When ordered Sr0.25Ca0.75F2(110) in Pm-3m (outermost layer SrCaF4, subsurface Ca2F4, from the bulk band edges) is calculated with r2SCAN, the E_vac − E_VBM is 7.35 eV.
When a Ca-on-Al antisite defect in Ca11Al14O32 in C2 (Wyckoff position 4c at (0.02, 0.13, 0.29)) is calculated with r²SCAN with HSE06 band edges (remark: further charges may be stable), the E_ZPL (electron capture, initial charge 0) is 2.75 eV, the reorganisation energy λ for electron capture by a centre of charge 0 is 1.22 eV, the average phonon energy for electron capture in charge state 0 is 63 meV, the lower bound on the Huang–Rhys factor S for electron capture in charge state 0 is 19.3, the classical barrier for nonradiative electron capture in the 0 charge state is 0.48 eV and the photoluminescence peak energy for radiative recombination of a conduction-band electron with the defect in charge state 0 is 1.53 eV.
We ran r2SCAN on LaPdSnGe(001) in Cmcm (outermost layer LaPdSnGe, subsurface LaPdSnGe) and found that its average surface stress (f_xx + f_yy)/2 (positive in tension) is 2.2 N/m.
When an O vacancy defect in Zr2WO4(PO4)2 in Pbcn (8d site (0.03, 0.17, 0.42), growth conditions most favorable to the defect) is calculated with r²SCAN with HSE06 band edges (remark: further charges may be stable), the E_form at the VBM (q = +2) is -3.63 eV, the E_form at the VBM (q = +1) is 0.02 eV and the E_form at the VBM (q = 0) is 2.62 eV.
When Cs2CrO4(001) in Pnma (outermost layer Cs, subsurface 2 O, from the bulk band edges) is calculated with r2SCAN, the electron affinity is 2.05 eV.
We ran r2SCAN on Ti6In2N(101) in P4/mmm (outermost layer a half-occupied layer of Ti, subsurface TiIn) and found that its electron work function is 3.60 eV.
When a dilute Pd solute in hcp Ru in P63/mmc is calculated with r2SCAN (remark: it replaces Ru), the heat of solution ΔH_sol from the pure element is 0.65 eV, the ΔH_sol at saturation is 0.65 eV, the volume difference relative to the pure host is 1.2 Å³ per solute atom and the E_bind of the solute with its most strongly bound neighboring vacancy is 0.25 eV.
We ran r²SCAN+rVV10 on a self-trapped hole polaron in Rb2(OH)Br in P21/m and found that its E_ST is 0.91 eV, its E_t − E_v is 2.01 eV, its distortion energy E_dist is 1.10 eV and its migration barrier is 0.33 eV.